Calculated properties

Ca7(CN2)3F8 (P21/m); r2SCANh; theoretical minimum direct band gap: 5.45 eV; ρ: 2.74 g/cm3; energy above the lowest-energy combination of other phases: 16 meV per atom
Ga2Se5 (C2); DFT-HSE06; theoretical minimum direct band gap: 2.38 eV; ρ: 4.24 g/cm3; energy above the lowest-energy combination of other phases: 22 meV per atom